r²SCAN predicts that the MnAl2Ge(001) surface in Cmcm (11.8 Å thick) has a magnetic moment of 0.20 μB per atom. r²SCAN gives ScSbS in P4/nmm a computed band gap of 0.00 eV. DFT-LDA predicts that TiCu3Ni2 in R3m has a density of electronic states g(E) within roughly 0.4 eV on either side of the Fermi level of 0.621 states/eV per atom and a ΔE_mix vs. F-43m TiCu5 and F-43m TiNi5 of 7.202 meV/atom. r2SCAN+rVV10 predicts that the (100) surface of CaMnOS in Cmc21 (9.4 Å film) (remark: not the ground state) has a magnetic moment of 1.25 μB per atom. GGA-PBEsol gives Pb4TeSO10 in Cm a m_h* (harmonic average over directions) of 1.614 m_e, a Γ-point frequency of the computational cell's topmost phonon branch of 1031 cm-1 and a ΔE_mix vs. C2/m Pb2SO5 and C2/m Pb2TeO5 of 13.45 meV/atom. HISS gives Lu substituting for Y (14-fold site) in Y5Ir3 in P63/mcm (1 in 20) a density of electronic states g(E) within roughly 0.4 eV on either side of the Fermi level of 0.564 states/eV per atom. r²SCAN gives the WPd8(110) surface in I4/mmm (17.4 Å thick) an avg. NN distance r_NN of 2.685 angstrom, an extent of the slab's atomic coordinates along the surface normal of 15.52 angstrom and a smallest interatomic separation of 2.649 angstrom. r²SCAN gives the Sr3Al2O6(101) surface in I4/mmm (3.7 Å thick) a γ_surf of 1.03 J m⁻². r²SCAN gives a sheet of ZrSnSSe3 in Pm (2 layers) (remark: doubtful) a conduction band minimum below the vacuum level of 5.34 eV. r²SCAN predicts that the point defect C_{N} (site 2 of 8) in ordered In0.625Ga0.25Al0.125N in P3m1 (on 1 of 24 sublattice sites) (remark: doubtful) has a total magnetic moment per cell of 0.120 Bohr magnetons and a maximum atom-resolved spin moment of 0.052 Bohr magnetons. r²SCAN predicts that the neutral point defect V_{As} (site 1 of 3) in ordered Ga0.5Al0.5P0.125As0.875 in R3 (32-atom simulation cell) has an average outward displacement of the defect's nearest neighbors of 0.002 angstrom and a largest host-atom relaxation distance of 1.055 angstrom. GGA-PBEsol predicts that the neutral point defect V_{Li} (site 2 of 2) in NaLi2InF6 in R3 (40 atoms per supercell, pure elements as reference) has a ΔE_f of 6.89 eV. GAM predicts that Ga substituting for Ge in CaNiAgGe in P4/nmm (1 in 8) (remark: doubtful: it includes the strain energy of another functional's geometry) has an energy of substitution of 0.14 eV. GGA-PBEsol gives Ag21Al2Sn in Immm a density of electronic states g(E) within roughly 0.4 eV on either side of the Fermi level of 0.261 states/eV per atom and a ΔE_mix vs. Fm-3m Ag7Al and Fm-3m Ag7Sn of -3.348 meV/atom. MS-PBEl predicts that the BaYAg2(110) surface in P4/mmm (5.3 Å thick) has an E_vac − E_F of 2.46 eV. DFT-LDA predicts that a neutral P vacancy (site 2 of 2) in Sr8AsP5 in I-4 (28-atom cell) has a density of electronic states g(E) within roughly 0.4 eV on either side of the Fermi level of 0.521 states/eV per atom.